First-principles data

orthorhombic lithium aluminum selenide (LiAlSe₂) in Pna2₁ / r2SCAN+rVV10 / electron density-of-states effective mass: 0.35 m_0 / m*_DOS,h: 1.58 m_0 / minimum energy separation to the next conduction band for states near the CBM: 0.45 eV / smallest principal value of the conduction-band effective mass tensor: 0.29 m_0 / largest principal value of the conduction-band effective mass tensor: 0.43 m_0 / energy of the lowest opposite-spin conduction state above the conduction band minimum: 0.00 eV
monoclinic Mo₂V₂C₃ in C2/m, dilute Au dopant / DFT-r2SCAN / ΔH_sol(Au on Mo site): 3.06 eV / heat of solution of gold on the molybdenum sublattice at the solubility limit: 3.06 eV / relaxation volume of Au on the Mo site: 3.4 Å^3